Q: What does DFT (r2SCAN) give for vacancy-ordered double perovskite Cs2TeBr6 (Fm-3m)?
A: The harmonic average of the effective mass of holes over crystal directions is 1.718 m0.

Q: What does rVV10 give for In2PbCl2Br2 (C2/m, No. 12) (under biaxial strain of -1.2% in the (001) plane)?
A: The harmonic average of the effective mass of holes over crystal directions is 0.727 m0, the strain energy Es is 0.434 meV atom⁻¹ and the average in-plane stress (tensile positive) is -0.173 GPa.

Q: What does MS-B86bl give for CdHf2Mo (P4/mmm, No. 123)?
A: The DOS near EF (about ±0.2 eV) is 0.727 states/eV per atom and the Fermi-surface average of vF is 3.820 10⁵ m/s.

Q: What does rVV10 give for C18H12ClN3O3 (P-1) (at 2 GPa)?
A: The lowest ω_opt(Γ) (< 0 if imaginary) is 24.35 cm^-1.